First-principles data

* Ta3InC [Cmcm, No. 63]: HSE03 V/N 16.0 Å³/atom
* chalcopyrite CuTlTe2, biaxially strained by -0.5% in the (001) plane: r²SCAN calculated VBM–CBM gap 0.00 eV; vs lab value: unstrained CuTlTe2 (phase not stated): band gap 0.9 eV